Calculated properties

Ti2Al3C4 (P6_3/mmc) by GGA-PBE -> V/N 10.9 Å³ per atom
Ge3N2O3 (Cmc2_1) by MACE-MPA-0 (machine-learned potential) -> isotropic shear modulus μ (Hill approximation) 67.99 GPa, Young's modulus E in the Hill approximation 176.4 GPa, Poisson's ratio (Voigt–Reuss–Hill average) 0.297, polycrystalline P-wave velocity 6.608 km/s, speed of sound (shear waves, polycrystal) 3.548 km/s, Θ_D (elastic) 525.7 K
Pb2GeSiO8 (C2/m) by PET-MAD-S 1.6 (machine-learned potential) (remark: without LO-TO splitting) -> highest Γ-point phonon frequency 765 cm-1
Ba2CaWO6 (barium calcium tungstate) (I4/m) by GLLB-SC (remark: doubtful) -> electron effective mass 1.22 mₑ
Li2SnWO6 (R3) by GGA-PBE (remark: doubtful) -> m_h* (harmonic average over directions) 3.577 mₑ
Mg3S2Se (P-3m1), under biaxial strain of -2% in the (11-20) plane by PET-MAD-S 1.6 (machine-learned potential) -> V/N 18.1 Å³ per atom
InGa2N3 (Cmc2_1), uniaxially strained by -1% along [100] by GGA-PBEsol -> longest center-to-vertex distance in the Ga coordination polyhedron 1.974 Å
Sc3GaH12 (R-3m) by r²SCAN -> V/N 16.1 Å³ per atom